compound & case & theory & remark & lower bound on log10 of the ratio of uptake rates, Mo(110) to AlN, at 150 °C & lower bound on log10 of the ratio of uptake rates, Mo(110) to AlN, at 250 °C & lower bound on log10 of the ratio of uptake rates, Mo(110) to AlN, at 350 °C & upper limit of log10(R_Mo(110)/R_AlN) for uptake at 150 °C & upper limit of log10(R_Mo(110)/R_AlN) for uptake at 250 °C & upper limit of log10(R_Mo(110)/R_AlN) for uptake at 350 °C \\
\hline
bare Mo(110) versus AlN(0001), with NH$_2$ on three in four of the top Al atoms and NH$_3$ on the rest & initial uptake of bis(acetylacetonato)dioxomolybdenum with no inhibitor, precursor at 10 Pa & transition-state theory on r2SCAN+rVV10 (no better than guessing on published processes) & this method missed its lab check on sticking probabilities; first steps on ideal surfaces, not a film's selectivity; the limits are for a further step that takes 1 s or no time; this approach missed its lab check on selectivity; uptake on AlN may be too high; uptake on Mo(110) may be too high & 11.6 & 10.9 & 10.4 & 14.3 & 15.6 & 14.7 \\